DFT results

1. monoclinic C3H5KO4 (P21/c): r²SCAN+rVV10 formation energy -0.93 eV per atom